Calculated properties

- amorphous InGaZnO4 (cooled at 270 K/ps), Ga atom (bonded to 4 O at 1.82 to 1.90 Å) (the higher in coupling of 2 such), defect-free, quenched sample 6: HSE06 on r2SCAN geometries (remark: such values missed their lab check; a learned potential made the glass) quadrupole coupling C_Q of ⁷¹Ga 21.3 MHz